CdAlGaS4 in I-4
functional: HSE03
remark: doubtful: it includes the strain energy of another functional's geometry
mixing energy relative to CdGa$_2$S$_4$ and CdAl$_2$S$_4$ in the I-4 structure: 0.471 meV/atom